[RPBE//r²SCAN+rVV10] 4H-SiC(0001), with one H on each top Si atom, reaction Si-H* + HfCl4 → Si-HfCl3* + HCl (ligand exchange on a hydrogen-ended surface), 0.98 nm² cell (remark: not checked against measurements; on the hexagonally stacked one of this polytype's two terraces): surface reaction barrier from the adsorbed reactant, E_act = 3.31 eV, ETS − E(separated reactants) = 3.48 eV, barrier for the back reaction of the adsorbed products = 0.75 eV, ΔE‡_overall, largest rise from any state to a subsequent one, desorption step included = 3.48 eV